DFT results

Formula  Symmetry  Case  Method  Remark  Result
MoP (molybdenum phosphide)  P-6m2, no. 187  unsupported 1.11-nm-thick nanosheet with (0001) faces, made, 7 atomic layers, both faces Mo-terminated, 300 K, current along [11-20]  RPBE on rescaled r2SCAN geometries  not checked against measurements  width-normalized ballistic conductance 9.24 G₀/nm; G_ballistic/A 0.639 ×10¹⁵ S/m²; Sharvin conductance per unit area relative to the bulk value 1.06; fraction of bulk conductivity at the same constant scattering time 0.555
Ir  Fm-3m, no. 225  unsupported 1.78-nm-thick nanosheet with (111) faces, made, 8 atomic layers, with 7.8 H atoms/nm² adsorbed in an ordered layer on the top face, 300 K, current along [10-1]  PBEsol on rescaled r2SCAN geometries  not checked against measurements  width-normalized ballistic conductance 32.2 G₀/nm; G_ballistic/A 1.41 ×10¹⁵ S/m²; Sharvin conductance per unit area relative to the bulk value 0.689; fraction of bulk conductivity at the same constant scattering time 0.522; ballistic conductance relative to the clean film along the same crystal direction 0.810
Cu  Fm-3m, no. 225  unsupported 0.72-nm-thick nanosheet with (100) faces, made, 4 atomic layers, with 7.8 H atoms/nm² adsorbed in an ordered layer on the top face, 300 K, current along [011]  DFT (r2SCAN)  not checked against measurements  width-normalized ballistic conductance 6.04 G₀/nm; G_ballistic/A 0.655 ×10¹⁵ S/m²; Sharvin conductance per unit area relative to the bulk value 0.557; fraction of bulk conductivity at the same constant scattering time 0.364; ballistic conductance relative to the clean film along the same crystal direction 0.533
Mo  Im-3m, no. 229  unsupported 2.28-nm-thick nanosheet with (111) faces, made, 25 atomic layers, 300 K, current along [1-21]  RPBE on rescaled r2SCAN geometries  not checked against measurements  ballistic conductance per unit width at E − EF = -0.2 eV 16.4 G₀/nm; ballistic conductance per unit width at E − EF = -0.1 eV 14.8 G₀/nm; ballistic conductance per unit width at E − EF = +0.1 eV 14.9 G₀/nm; ballistic conductance per unit width at E − EF = +0.2 eV 14.6 G₀/nm
MoSi2 (molybdenum silicide)  I4/mmm, no. 139  unsupported 0.68-nm-thick nanosheet with (110) faces, made, 3 atomic layers, with 5.6 F atoms/nm² adsorbed in an ordered layer on the top face, 300 K, current along [1-10]  DFT (r2SCAN)  not checked against measurements  width-normalized ballistic conductance 3.72 G₀/nm; G_ballistic/A 0.425 ×10¹⁵ S/m²; Sharvin conductance per unit area relative to the bulk value 3.77; fraction of bulk conductivity at the same constant scattering time 2.67; ballistic conductance relative to the clean film along the same crystal direction 0.651
RuAl intermetallic  Pm-3m, no. 221  unsupported 1.12-nm-thick nanosheet with (111) faces, made, 13 atomic layers, both faces Al-terminated, with 6.5 Cl atoms/nm² adsorbed in an ordered layer on the top face, 300 K, current along [10-1]  RPBE on rescaled r2SCAN geometries  not checked against measurements  ballistic conductance per unit width at E − EF = -0.2 eV 12.2 G₀/nm; ballistic conductance per unit width at E − EF = -0.1 eV 11.5 G₀/nm; ballistic conductance per unit width at E − EF = +0.1 eV 9.57 G₀/nm; ballistic conductance per unit width at E − EF = +0.2 eV 8.65 G₀/nm
NiAl intermetallic  Pm-3m, no. 221  unsupported 1.82-nm-thick nanosheet with (110) faces, made, 9 atomic layers, with 8.6 O atoms/nm² adsorbed in an ordered layer on the top face, 300 K, current along [001]  RPBE on rescaled r2SCAN geometries  not checked against measurements  width-normalized ballistic conductance 19.4 G₀/nm; G_ballistic/A 0.811 ×10¹⁵ S/m²; Sharvin conductance per unit area relative to the bulk value 0.840; fraction of bulk conductivity at the same constant scattering time 0.628; ballistic conductance relative to the clean film along the same crystal direction 0.836
Rh  Fm-3m, no. 225  unsupported 0.67-nm-thick nanosheet with (110) faces, made, 5 atomic layers, with 9.8 Cl atoms/nm² adsorbed in an ordered layer on the top face, 300 K, current along [001]  PBEsol on rescaled r2SCAN geometries  not checked against measurements; functionals differ widely on its moments; the adsorbed atoms are so close that they probably repel and overlap  width-normalized ballistic conductance 12.0 G₀/nm; G_ballistic/A 1.39 ×10¹⁵ S/m²; Sharvin conductance per unit area relative to the bulk value 0.583; fraction of bulk conductivity at the same constant scattering time 0.270; ballistic conductance relative to the clean film along the same crystal direction 0.884
CoSi2  Fm-3m  free-standing 2.45 nm thick (111) film, 24 atomic layers, both faces Si-terminated and cut 0.77 Å above the next Co layer, 300 K, current along [10-1]  RPBE on rescaled r2SCAN geometries  not checked against measurements  ballistic conductance per unit width at E − EF = -0.2 eV 26.1 G₀/nm; ballistic conductance per unit width at E − EF = -0.1 eV 23.9 G₀/nm; ballistic conductance per unit width at E − EF = +0.1 eV 22.7 G₀/nm; ballistic conductance per unit width at E − EF = +0.2 eV 20.1 G₀/nm
Al3Sc intermetallic  Pm-3m, no. 221  unsupported 1.89-nm-thick nanosheet with (111) faces, made, 8 atomic layers, with 3.5 F atoms/nm² adsorbed in an ordered layer on the top face, 300 K, current along [10-1]  RPBE on rescaled r2SCAN geometries  not checked against measurements  ballistic conductance per unit width at E − EF = -0.2 eV 9.49 G₀/nm; ballistic conductance per unit width at E − EF = -0.1 eV 8.43 G₀/nm; ballistic conductance per unit width at E − EF = +0.1 eV 8.35 G₀/nm; ballistic conductance per unit width at E − EF = +0.2 eV 8.30 G₀/nm
Nb  Im-3m, no. 229  unsupported 1.15-nm-thick nanosheet with (111) faces, made, 12 atomic layers, 300 K, current along [10-1]  PBEsol on rescaled r2SCAN geometries  not checked against measurements; functionals differ widely on its moments  ballistic conductance per unit width at E − EF = -0.2 eV 12.3 G₀/nm; ballistic conductance per unit width at E − EF = -0.1 eV 8.28 G₀/nm; ballistic conductance per unit width at E − EF = +0.1 eV 7.71 G₀/nm; ballistic conductance per unit width at E − EF = +0.2 eV 8.30 G₀/nm
NiSi2  Fm-3m  free-standing 0.62 nm thick (111) film, 6 atomic layers, both faces Si-terminated and cut 0.78 Å above the next Ni layer, with 8 O atoms/nm² adsorbed in an ordered layer on the top face, 300 K, current along [10-1]  PBEsol on rescaled r2SCAN geometries  not checked against measurements  ballistic conductance per unit width at E − EF = -0.2 eV 2.97 G₀/nm; ballistic conductance per unit width at E − EF = -0.1 eV 3.08 G₀/nm; ballistic conductance per unit width at E − EF = +0.1 eV 4.04 G₀/nm; ballistic conductance per unit width at E − EF = +0.2 eV 5.89 G₀/nm